Within GGA-PBEsol, HgPb2Sn in Cm (remark: doubtful: the cell and its end members may not have kept one structure) is found to have a mixing energy relative to Pb3Sn and Hg3Sn in the C2/m structure of -0.143 meV per atom. HfTaC2 in P4/mmm was studied in BLYP, where its E_form equals -0.88 eV per atom. Within GGA-PBEsol, wurtzite ZnS in P63mc is found to have a lattice constant a of 3.785 angstrom and a c of 6.212 angstrom. Experiment gives ZnS (P63mc) a = 3.811, c = 6.234 Å (wurtzite, 300 K). Within GGA-PBEsol, Cs2PbGeI2Br4 in I4/mmm is found to have an E_form of -1.25 eV per atom. Within LDA, Tl3Pb in P63/mmc is found to have a volume of 27.5 Å³/atom. Within SevenNet-0 (machine-learned potential), Si2P2S in Cmc2_1 is found to have a bulk modulus B of 35 GPa. An aluminum-on-silicon substitution (next to 2 Si, 4 Ti and 3 Zr) in ZrTiSi2 in Pmn2_1 (substituted fraction x = 1/16) was studied in PET-OMAD-S (machine-learned potential), where its substitution energy E_sub equals 0.97 eV. Within LDA, As substituting for Se (site 1 of 3) in SnPtSSe3 in P3m1 (1 in 12) is found to have a density of states N(E) averaged over approximately E_F ± 0.4 eV of 0.256 states/eV per atom. Within GGA-PBEsol, a neutral vacancy on the carbon sublattice (site 1 of 3) in Si3C2Ge in Pmm2 (24 atoms per supercell, pure elements as reference) is found to have an E_form of 1.93 eV. Within SevenNet-0 (machine-learned potential), Al2InGa2P3As2 in Cm is found to have a volume of 22.8 Å³/atom. CaMg2Sb2(0001) surface in P-3m1 (22.4-Å-thick slab) was studied in GGA-PBE, where its EA equals 2.42 eV. Within r²SCAN, Li2RhGa in F-43m is found to have a density of states N(E) averaged over approximately E_F ± 0.2 eV of 0.310 states/eV per atom and an average Fermi velocity of 8.246 10⁵ m/s.